Simulation summary

Calculations on KCuZrSe3 in Cmcm with r²SCAN yield an electron density of states mass of 1.9 m_e, an effective density of conduction states at 300 K of 6.8e+19 per cm³, a distance to the next conduction band of 0.00 eV, a hole mass of 0.48 m_e, a hole density of states mass of 0.91 m_e and an effective density of valence states at 300 K of 2.2e+19 per cm³.
Calculations on C36H26Cl2N2O8 in P-1, triclinic with r²SCAN+rVV10 yield an electron density of states mass of 7.1 m_e, an effective density of conduction states at 300 K of 4.8e+20 per cm³, a distance to the next conduction band of 0.03 eV, a hole mass of 3.0 m_e, a hole density of states mass of 4.4 m_e and an effective density of valence states at 300 K of 2.3e+20 per cm³.
With r²SCAN+rVV10, we obtain for Tl2CuNpCl8 in P2/m, monoclinic an electron density of states mass of 2.6 m_e, an effective density of conduction states at 300 K of 1.1e+20 per cm³, a distance to the next conduction band of its spin of 0.89 eV, a hole mass of 3.1 m_e, a hole density of states mass of 5.2 m_e and an effective density of valence states at 300 K of 3e+20 per cm³.
Calculations on Ag3Cr(PO4)2 in C2/m, monoclinic with r²SCAN+U yield an electron density of states mass of 0.61 m_e, an effective density of conduction states at 300 K of 1.2e+19 per cm³, a distance to the next conduction band of its spin of 0.79 eV, a hole mass of 5.1 m_e, a hole density of states mass of 6.6 m_e and an effective density of valence states at 300 K of 4.3e+20 per cm³.
With r²SCAN+rVV10, we obtain for (C6H12N10)Cl2 in P-1, triclinic an electron density of states mass of 4.6 m_e, an effective density of conduction states at 300 K of 2.5e+20 per cm³, a distance to the next conduction band of 2.72 eV, a hole mass of 12 m_e, a hole density of states mass of 14 m_e and an effective density of valence states at 300 K of 1.3e+21 per cm³.
With r²SCAN, we obtain for NaCaP3O9 in P-1, triclinic an electron density of states mass of 0.53 m_e, an effective density of conduction states at 300 K of 9.7e+18 per cm³, a distance to the next conduction band of 1.63 eV, a hole mass of 6.2 m_e, a hole density of states mass of 7.5 m_e and an effective density of valence states at 300 K of 5.1e+20 per cm³.
With r²SCAN+rVV10, we obtain for KCuSbBr6 in C2 an electron density of states mass of 4.4 m_e, an effective density of conduction states at 300 K of 2.3e+20 per cm³, a distance to the next conduction band of its spin of 2.49 eV, a hole mass of 2.4 m_e, a hole density of states mass of 2.6 m_e and an effective density of valence states at 300 K of 1e+20 per cm³.
With r²SCAN, we obtain for Li2CdGeF8 in Cmmm, orthorhombic an electron density of states mass of 0.64 m_e, an effective density of conduction states at 300 K of 1.3e+19 per cm³, a distance to the next conduction band of 2.52 eV, a hole mass of 1.9 m_e, a hole density of states mass of 7.0 m_e and an effective density of valence states at 300 K of 4.7e+20 per cm³.
Calculations on Ti3Pd4As4 in I-42m with r²SCAN yield an electron density of states mass of 0.91 m_e, an effective density of conduction states at 300 K of 2.2e+19 per cm³, a distance to the next conduction band of 0.04 eV, a hole mass of 0.96 m_e, a hole density of states mass of 2.5 m_e and an effective density of valence states at 300 K of 9.7e+19 per cm³.
Calculations on Mg2BiH in Pnma with r²SCAN yield an electron density of states mass of 0.40 m_e, an effective density of conduction states at 300 K of 6.4e+18 per cm³, a distance to the next conduction band of 0.27 eV, a hole mass of 0.30 m_e, a hole density of states mass of 0.59 m_e and an effective density of valence states at 300 K of 1.1e+19 per cm³.
Calculations on Na3Sn2TaSe6 in C2/m, monoclinic with r²SCAN+rVV10 yield an electron density of states mass of 4.0 m_e, an effective density of conduction states at 300 K of 2e+20 per cm³, a distance to the next conduction band of 0.06 eV, a hole mass of 0.16 m_e, a hole density of states mass of 0.42 m_e and an effective density of valence states at 300 K of 6.9e+18 per cm³.
Calculations on SrMnGe2S6 in C2/c, monoclinic with r²SCAN+rVV10 yield an electron density of states mass of 4.3 m_e, an effective density of conduction states at 300 K of 2.2e+20 per cm³, a distance to the next conduction band of its spin of 0.04 eV, a hole mass of 2.9 m_e, a hole density of states mass of 5.3 m_e and an effective density of valence states at 300 K of 3.1e+20 per cm³.